Calculated properties

## amorphous InGaZnO4 with a low mass density of 5.53 g cm⁻³, O atom (of those within 4 Å) whose 1s level changes most at an O vacancy (charge +2)
r2SCAN with a full core hole results
remark: such values missed their lab check; a learned potential made the glass; some sites include a lasting rearrangement of the glass
mean O K-edge absorption onset over 16 sites (cross-section threshold 0.25 Mb, 1 eV broadening, calibrated to the measured ZnO peak): 531.76 eV
lowest site-resolved O K-edge NEXAFS onset (16 sites, threshold of 0.25 Mb, spectra broadened by 1 eV and calibrated to the experimental peak of ZnO): 530.48 eV
maximum O K-edge absorption onset over 16 sites (cross-section threshold 0.25 Mb, 1 eV broadening, calibrated to the measured ZnO peak): 533.05 eV
O K-edge NEXAFS onset scatter (1σ, N = 16 sites): 0.74 eV
O K-edge XAS centroid (528–548 eV, 1 eV broadening, calibrated to the measured ZnO peak, averaged over 16 sites): 538.40 eV
min E_centroid across 16 sites for O K-edge XAS (528–548 eV, 1 eV broadening, calibrated on the measured ZnO peak): 537.96 eV